Calculated properties

Formula; Space group; Case; Functional; Cleavage energy E_cl [J m-2]
ZrS2I2; P-1; 2D slab, 1 layer; rVV10; 0.28
NbMoS3Se; Pm; 2D slab, 4 layers; rVV10; 0.52
ordered SnS1.5Se0.5; C2/m; 2D slab, 1 layer; PET-MAD-S 1.6+D3(BJ) (machine-learned potential); 0.29
WMo2S4Te2; Cm; 2D slab, 1 layer; PET-OMat-S+D3(BJ) (machine-learned potential); 0.56
ScTaO4 (scandium tantalate); P2/m; 2D slab, 3 layers; MACE-MPA-0+D3(BJ) (machine-learned potential); 0.39
TiVSn2S8; P2/m; sheet, 2 layers; rVV10; 0.32
Zr4SnSe10; C2/m; sheet, 2 layers; r²SCAN+D3(BJ); 0.35
V2Se3; C2/m; sheet, 2 layers; rVV10; 0.47
Sn2Te2Se; R-3m; 2D slab, 2 layers; DFT (LDA); 0.29
palladium tin sulfide PdSnS4; P2/m; 2D slab, 1 layer; rVV10; 0.44
HfPtSe2Te2; Cm; sheet, 2 layers; r²SCAN+D3(BJ)-ATM; 0.29
tungsten molybdenum selenide WMo2Se6; Cm; 2D slab, 1 layer; MACE-MPA-0+D3(BJ) (machine-learned potential); 0.49
SbSe; C2/m; 2D slab, 3 layers; rev-vdW-DF2; 0.39
Bi2OS2; C2/m; 2D slab, 2 layers; SevenNet-l3i5+D3(BJ) (machine-learned potential); 0.58
Ag2RuBr6; R-3; sheet, 1 layer; rVV10; 0.34
ZrSn2S2Se4; Cm; 2D slab, 1 layer; r²SCAN+D3(BJ); 0.30